First-principles data

* SiO2(101) surface (α-cristobalite) bearing 4.9 OH/nm² as single silanols, reaction O-H* + SiMe3(OEt) → O-SiMe2(OEt)* + CH4 (first ligand exchange), slab model with a 1.63 nm² lateral cell: transition-state theory on HSE06-D3(BJ)//r²SCAN+rVV10 (remark: r2SCAN+rVV10 missed its lab check on barriers) common logarithm of the rate constant in s⁻¹ for the adsorbed reactant to cross the barrier at 100 °C -14.7, common logarithm of the rate constant in s⁻¹ for the adsorbed reactant to cross the barrier at 200 °C -9.1, common logarithm of the rate constant in s⁻¹ for the adsorbed reactant to cross the barrier at 300 °C -5.5, common logarithm of the rate constant in s⁻¹ for the adsorbed reactant to cross the barrier at 400 °C -3.0
* Cu(111) (bare) versus SiOCH, represented by methylated amorphous SiO2 with 2.8 Si–CH3 and 1.4 OH per nm², initial uptake of (ethylcyclopentadienyl)(pyrrolyl)ruthenium after the inhibitor bis(dimethylamino)dimethylsilane (100 Pa; a layer with a one-molecule gap in each cell wherever it stays, which leaves SiOCH with none), precursor partial pressure 10 Pa: transition-state theory on optB88-vdW//r²SCAN+rVV10 (no better than guessing on published processes) (remark: r2SCAN+rVV10 missed its lab check on sticking probabilities; first steps on ideal surfaces, not a film's selectivity; one patch of a glass that a learned potential made; the limits are for a further step that takes 1 s or no time; the slab may have a lower form; this approach missed its lab check on selectivity; uptake on Cu(111) may be too high) lower bound on log10 of the ratio of uptake rates, Cu(111) to SiOCH, at 150 °C 2.9, lower bound on log10 of the ratio of uptake rates, Cu(111) to SiOCH, at 250 °C 0.7, lower bound on log10 of the ratio of uptake rates, Cu(111) to SiOCH, at 350 °C 0.0, upper limit of log10(R_Cu(111)/R_SiOCH) for uptake at 150 °C 10.0, upper limit of log10(R_Cu(111)/R_SiOCH) for uptake at 250 °C 4.6, upper limit of log10(R_Cu(111)/R_SiOCH) for uptake at 350 °C 3.3
* NH2NH(ads) on Ru(0001) with an initial EtCp coverage of 1.9 per nm², slab area 1.59 × 10⁻¹⁴ cm² per cell: rev-vdW-DF2 shortest N–Ru bond length between adsorbate and surface 2.12 Å, N–H bond distance in the adsorbate 1.03 Å, N–N bond length in the adsorbate 1.45 Å
* adsorbed CH3C(C)O on Cu(111): RPBE//rev-vdW-DF2 (remark: the same calculation in rev-vdW-DF2 missed its lab check) ΔEf (vs. CH4(g), H2O(g), H2(g)) 5.62 eV
* SiH4 adsorbate on the (110) face of fluorinated rutile GeO2, 5.6 terminal F/nm² and 5.6 bridging F/nm², associative (non-dissociative) adsorption at 0.93 nm⁻²: r²SCAN+rVV10 adsorbate net charge from Bader analysis 0.03 e, vacuum energy level shift on adsorption -0.03 eV
* amorphous oxide with a metal composition of In:Ga:Zn = 5:1:3, In atom (bonded to 5 O at 2.06 to 2.53 Å), pristine structure from quench run 2: r²SCAN with semicore states (remark: such values missed their lab check, which had only other elements; a learned potential made the glass) C_Q(¹¹⁵In) 301 MHz
* amorphous In-Ga-Zn oxide (In:Ga:Zn = 3:1:1), O atom (neighbours In at 2.12 Å (which has 4 O), In at 2.21 Å (6 O), In at 2.26 Å (5 O), In at 2.27 Å (6 O); 2.7 Å from the defect) at an O vacancy holding one H (charge 0; as H on metal; the missing O was bonded to 3 In; nearest metals In at 2.0 Å, In at 2.1 Å, In at 2.1 Å, Ga at 3.5 Å and In at 3.8 Å): DFT-r2SCAN (remark: not checked against measurements; a learned potential made the glass; it may ionize in a larger cell; this form is never the stable one in HSE06) Fermi contact coupling A_iso of ¹⁷O -59.9 MHz, ¹⁷O HFC tensor principal value of least magnitude -50.1 MHz, intermediate-magnitude ¹⁷O A-tensor principal component -50.4 MHz, principal value of A(¹⁷O) with the largest magnitude -79.1 MHz
* carbon (C) [No. 227], substitutional oxygen dopant (O_C), charge state -1, 1 unpaired electron, free-carrier scattering neglected, defect concentration 1 × 10²⁰ cm⁻³: PBEsol (partly with r²SCAN force constants) + T-matrix and Boltzmann transport (remark: the same calculation in r2SCAN missed its lab check on dopants that give free carriers; leaves out scattering by the defect's spin or reorientation; rough, as its spin state depends on the k-points) lattice thermal conductivity at 300 K with a boundary scattering length of 20 nm 63.0 W/mK, lattice thermal conductivity at 300 K with a boundary scattering length of 100 nm 162 W/mK, lattice thermal conductivity at 300 K with a boundary scattering length of 1000 nm 311 W/mK
* amorphous oxide with a metal composition of In:Ga:Zn = 2:1:2, O atom (neighbours In at 2.10 Å (which has 6 O), Zn at 2.17 Å (5 O), In at 2.29 Å (5 O), In at 2.35 Å (4 O); 2.88 Å from the defect) at an O vacancy (charge +1; the missing O was bonded to 2 In and 2 Zn; nearest metals In at 2.3 Å, In at 2.3 Å, Zn at 2.7 Å, Zn at 3.1 Å and In at 3.7 Å): LAK on r²SCAN geometries (remark: a learned potential made the glass; it may ionize in a larger cell; this form is never the stable one in HSE06) s-orbital spin population in the atom's PAW sphere 0.008 electrons, p-orbital spin population in the atom's PAW sphere 0.047 electrons
* gas-phase electron–TaOF collision process yielding the TaF⁺ fragment ion, a neutral O atom and 2 free electrons: CCSD(T)//ωB97X-D3(BJ) (remark: not checked against measurements; a large triples correction) thermochemical threshold Eth(0 K) 15.54 eV
* a-HfO2 with an OH site density of 6.7 sites/nm², reaction O-H* + Hf(NMe2)4 → O-Hf(NMe2)3* + HNMe2 (Hf(NMe2)4 = tetrakis(dimethylamido)hafnium) at a full inhibitor layer of aniline (bound by aniline + OH* → C6H6N* + H2O; 4.2 per nm²), 1.19 nm² of surface per supercell: HSE06-D3(BJ)//r²SCAN+rVV10 (remark: not checked against measurements; a surface atom is drawn up, over an unknown barrier; an unconfirmed saddle; one patch of a glass that a learned potential made) TS energy relative to separated reactants 1.81 eV, reaction barrier from the adsorbed state 2.60 eV, inhibitor-induced shift in transition-state energy (inhibited minus uninhibited surface, each at its best site) 3.86 eV
* formation of [Fe(C2H3N3)(H2O)5]³⁺ from [Fe(H2O)6]³⁺ and C2H3N3 in water with loss of H2O, ligand, in any protonation state: 1,2,4-triazole: ωB97M-V/SMD//B3LYP-D4 with no outer waters (remark: this method missed its lab check; the method's mean absolute error on like measurements is 8.1 log units) log₁₀ K_bind (25 °C) 1.6, standard molar Gibbs energy of reaction at 25 °C -9.0 kJ mol⁻¹
* single Sb adatom at a close-packed step of Mo(110): transition-state theory on RPBE with r²SCAN+rVV10's prefactor (remark: the same calculation in r2SCAN+rVV10 missed its lab check on barriers) jump rate per path over the step edge to the lower terrace at 25 °C 0.24 s⁻¹, jump rate per path over the step edge to the lower terrace at 100 °C 93 s⁻¹, jump rate per path over the step edge to the lower terrace at 250 °C 82000 s⁻¹, jump rate per path over the step edge to the lower terrace at 400 °C 3.5e+06 s⁻¹
* MgF2(110) surface, ligand transfer F* + BCl3 → Cl* + BFCl2, which hands Cl to a top Mg atom (originally bonded to 5 F), periodic surface cell, 1.58 nm² in area: RPBE//r²SCAN+rVV10 (remark: not checked against measurements; the ligand ends on another atom) reaction energy at infinite separation of both reactants and products -0.01 eV
* pre-reaction adduct of MoOF4 and SiH3OSiOSiH3 on the gas-phase pathway to MoO(SiF(OSiH3)2)F3, singlet; second reactant: a molecular model of a twofold Si, which is a silylene; surface modeled: silica: ωB97X-D3(BJ) interatomic distance R(Mo-F) for the bond cleaved during the reaction 1.89 Å, Mayer bond index of the Mo-F bond that the reaction cleaves 0.76, Mo–Si distance (bond formed in the reaction) 3.36 Å, Mo–Si Mayer BO (bond made in the reaction) 0.03, Si–F distance (bond formed in the reaction) 2.48 Å, Si–F Mayer BO (bond made in the reaction) 0.10
* the gas-phase reaction PtHMe(cod) → Pt(cod) + CH4, cod: 1,5-cyclooctadiene: ωB97M(2)//PBE0-D3(BJ) (remark: not checked against measurements) ΔH_rxn at 298 K 179.4 kJ mol⁻¹